Calculated properties

[r2SCAN] t-phase ZrO2 (space group P42/nmc), pinned to the (101) surface mesh of the polar phase at +2% biaxial strain, own lowest-energy film orientation (remark: not checked against measurements): mean optical permittivity = 5.04
[PBEsol] P42/nmc tetragonal Hf0.5Zr0.5O2, Be on 9.38% of cation sites, compensating O vacancies on 4.69% of O sites, cell and ions relaxed to zero stress, single Zr15Hf14Be3O61 SQS cell (remark: not checked against measurements; the tetragonal cell is distorted, and is tetragonal only on average): mean optical permittivity = 5.09
[r2SCAN+rVV10] tetragonal P42/nmc Hf0.5Zr0.5O2 with Ce substituting 12.5% of the cations, epitaxially strained to the (111) plane of the polar phase at 0% biaxial strain, in its own lowest-energy orientation, single Hf14Zr14Ce4O64 SQS (remark: not checked against measurements; the tetragonal cell is distorted, and is tetragonal only on average): mean optical permittivity = 5.20
[LDA] (Si, Ti) co-doped monoclinic ZrO2 (P21/c) with 6.25% Si and 6.25% Ti on the cation sites, cell and ions relaxed to zero stress, single Zr28Si2Ti2O64 SQS cell (remark: not checked against measurements; the monoclinic phase is strongly distorted): mean optical permittivity = 5.28
[r2SCAN+rVV10] P42/nmc tetragonal ZrO2, Y on 6.25% of cation sites, compensating O vacancies on 1.56% of O sites, epitaxially strained to the (111) plane of the polar phase at +3% biaxial strain, in its own lowest-energy orientation, single Zr30Y2O63 SQS (remark: not checked against measurements; the tetragonal cell is distorted, and is tetragonal only on average): mean optical permittivity = 4.93
[HSE06] tetragonal (P42/nmc) ZrO2 with Sr on 6.25% of the cation sites and compensating vacancies on 3.12% of the O sites, with the dopants filling adjacent cation planes in turn, normal to the polar phase's b axis, stress-free, Zr30Sr2O62 cell (remark: not checked against measurements): mean optical permittivity = 4.62
[PBEsol] P42/nmc tetragonal HfO2, Al on 6.25% of cation sites, compensating O vacancies on 1.56% of O sites, epitaxially strained to the (001) plane of the polar phase at 0% biaxial strain, in its own lowest-energy orientation, single Hf30Al2O63 SQS (remark: not checked against measurements; the tetragonal cell is distorted, and is tetragonal only on average): mean optical permittivity = 5.00
[r2SCAN] P42/nmc tetragonal Hf0.5Zr0.5O2, Mg on 6.25% of cation sites, compensating O vacancies on 3.12% of O sites, epitaxially strained to the (111) plane of the polar phase at +2% biaxial strain, in its own lowest-energy orientation, single Hf15Zr15Mg2O62 SQS (remark: not checked against measurements; the tetragonal cell is distorted, and is tetragonal only on average): mean optical permittivity = 4.73
[LDA] tetragonal P42/nmc phase of HfO2 with Si on 6.25% of the cation sublattice and charge-uncompensated vacancies on 1.56% of the O sublattice, cell and ions relaxed to zero stress, single Hf30Si2O63 SQS cell (remark: not checked against measurements; the tetragonal cell is distorted, and is tetragonal only on average): mean optical permittivity = 5.26
[PBEsol] P42/nmc tetragonal Hf0.5Zr0.5O2, La on 6.25% of cation sites, compensating O vacancies on 1.56% of O sites, epitaxially strained to the (001) plane of the polar phase at -2% biaxial strain, in its own lowest-energy orientation, single Hf15Zr15La2O63 SQS (remark: not checked against measurements): mean optical permittivity = 5.36
[r2SCAN+rVV10] monoclinic (P21/c) HfO2 with Sr on 6.25% of the cation sites and compensating vacancies on 3.12% of the O sites, with the dopants filling adjacent cation planes in turn, normal to the polar phase's c axis, stress-free, Hf30Sr2O62 cell (remark: not checked against measurements): mean optical permittivity = 4.47
[PBEsol] monoclinic (P21/c) ZrO2 with La on 12.5% of the cation sites and compensating vacancies on 3.12% of the O sites, with the dopants clustered on neighbouring sites, σ = 0, Zr28La4O62 supercell (remark: not checked against measurements; a more distorted form of the stress-free monoclinic phase is lower): mean optical permittivity = 5.18
[LDA] P21/c-phase Hf0.5Zr0.5O2 with 3.12% of cation sites Gd, 3.12% of cation sites Sc and 1.56% of O sites vacant to compensate charge, cell and ions relaxed to zero stress, single Hf15Zr15GdScO63 SQS cell (remark: not checked against measurements): mean optical permittivity = 5.08
[r2SCAN] polar orthorhombic (Pca21) Hf0.5Zr0.5O2 with Sr on 6.25% of the cation sites and compensating vacancies on 3.12% of the O sites, (111) film at +2% biaxial strain, one quasi-random Hf15Zr15Sr2O62 cell (remark: not checked against measurements; the polar phase is strongly distorted): mean optical permittivity = 4.73
[r2SCAN+rVV10] m-Hf0.5Zr0.5O2 (P21/c), cell and ions relaxed to zero stress, single Hf16Zr16O64 SQS cell (remark: not checked against measurements): mean optical permittivity = 4.74
[HSE06] polar orthorhombic ZrO2 (space group 29) with cation-site Sr at 6.25% and compensating O vacancies on 3.12% of the O sublattice, cell and ions relaxed to zero stress, single Zr30Sr2O62 SQS cell (remark: not checked against measurements): mean optical permittivity = 4.56